First-principles data

compound & symmetry & system & method & remark & result \\
\hline
NaH4AsO5 & P21/m & N substituting for O (next to 1 As and 3 H), 5% N & DFT-LDA & - & net spin moment of the cell 1 μB \\
tetragonal Co2 Fe1 Pt1 & I$\bar{4}$m2 & (1 0 0) slab, 5.4 Å film & PET-OMat-S (machine-learned potential) & - & surface energy 2.34 J/m2 \\
Sr2CaPd4Sb3 & P-4m2 & neutral Pd vacancy (site 3 of 3), 30-atom cell, from the pure elements & hybrid DFT (HSE06) & doubtful: it includes the strain energy of another functional's geometry & defect formation energy 1.19 eV \\
cubic ordered NbW$_{0.5}$Mo$_{0.5}$ & Fm$\bar{3}$m & (1 1 0) slab, 4.5 Å film & DFT (PBEsol) & - & density of states within about 0.2 eV of the Fermi level 1.496 states/eV per atom \\
orthorhombic Fe5 Zn1 & Cmmm & (0 1 0) slab, 11.8 Å film & DFT (PBEsol) & - & mean distance to the nearest neighbour 2.413 Å; distance between the film's outermost nuclei 10.07 Å; shortest distance between two atoms 2.366 Å \\
rhombohedral ordered CaMg$_{1.5}$Zn$_{0.5}$ & R$\bar{3}$m & point defect $\mathrm{Au_{Zn}}$, 1 in 4 & DFT (r2SCAN) & - & density of states within about 0.4 eV of the Fermi level 0.603 states/eV per atom \\
tetragonal ordered Hf$_{0.75}$Zr$_{0.25}$Fe & P4/mmm & - & DFT (PBEsol) & without LO-TO splitting & top optical phonon 254 cm-1 \\
cubic Co1 Nb3 & Pm$\bar{3}$n & neutral point defect $\mathrm{Co_{Nb}}$, 32-atom cell, Nb-rich & hybrid DFT (HSE06) & doubtful: it includes the strain energy of another functional's geometry & defect formation energy 1.04 eV \\
tetragonal Co1 Fe1 Ga2 Hf2 Ir2 & P$\bar{4}$m2 & - & DFT (PBEsol) & - & energy of formation -0.61 eV/atom \\
Ba3In2BiSb3 & Cm & - & DFT (r2SCAN) & - & density 5.962 g/cm³; mean distance to the nearest neighbour 3.148 Å; lattice constant a 17.78 Å; lattice constant b 4.823 Å; lattice constant c 8.334 Å; β of the conventional cell 108.6 ° \\
ScCu4In3O8 & P2/m & P substituting for O (site 2 of 4), 1 in 16 & DFT (PBEsol) & - & substitution energy 4.64 eV \\
trigonal Ag1 Cl3 Mg1 & P$\bar{3}$1m & - & DFT (PBEsol) & - & mean electron mass 0.42 m_e \\
Ca3Ir4Ge4 & I-43m & neutral Ge-on-Ir antisite, 33-atom cell, from the pure elements & DFT (r2SCAN) & - & defect formation energy 1.64 eV \\
monoclinic Co1 Fe2 Ni2 Pd1 & C2/m & - & DFT (PBEsol) & - & density of states within about 0.2 eV of the Fermi level 0.918 states/eV per atom; spin polarisation near the Fermi level -62.12 %; largest spin moment on one atom 2.645 μB \\
MgZrPtAg & F-43m & (110) surface, 4.6 Å film & DFT (r2SCAN) & - & mean distance to the nearest neighbour 2.748 Å; distance between the film's outermost nuclei 3.425 Å; shortest distance between two atoms 2.576 Å \\
tetragonal Fe1 La1 Mn1 Si2 & I$\bar{4}$m2 & neutral point defect $\mathrm{V_{Fe}}$, 25-atom cell & DFT (r2SCAN) & - & spin polarisation near the Fermi level -28.03 %; net spin moment of the cell 26.86 μB; largest spin moment on one atom 3.504 μB \\
Sc2BiSe & R-3m & (10-10) surface, 5.7 Å film & hybrid DFT (HSE06) & doubtful: it includes the strain energy of another functional's geometry & surface energy 0.93 J/m2 \\
monoclinic Ga1 Ge2 Na5 & P2$_{1}$/m & point defect $\mathrm{Pb_{Ga}}$, 1 in 4 & DFT (PBEsol) & - & substitution energy 0.88 eV \\
monoclinic Pt1 S6 Sn1 V1 & Cm & ultrathin sheet, 1 layer & r2SCAN+D3(BJ) & doubtful: it includes the strain energy of another functional's geometry & energy of formation -0.57 eV/atom \\
rhombohedral Mg1 S8 Ti4 & R$\bar{3}$m & point defect $\mathrm{Se_{S}}$ (4-fold site), 3.12% Se & DFT (r2SCAN) & - & density of states within about 0.4 eV of the Fermi level 0.473 states/eV per atom \\
germanium & - & point defect $\mathrm{Pt_{Ge}}$, 1 in 32 & DFT (PBEsol) & - & density of states within about 0.4 eV of the Fermi level 0.187 states/eV per atom \\
BaFe2B2O7 & R32 & S substituting for O (2-fold site), 1 in 28 & DFT (PBEsol) & not the ground state & substitution energy 1.88 eV \\
triclinic Hf3 Se5 Sn2 Te5 & P1 & neutral point defect $\mathrm{Se_{i}}$, 30-atom cell & r2SCAN+D3(BJ) & - & largest shift of a host atom 2.600 Å \\
Ir5Rh4 & I4/mmm & (001) surface, 3.8 Å film & MACE-MPA-0 (machine-learned potential) & - & surface energy 2.47 J/m2 \\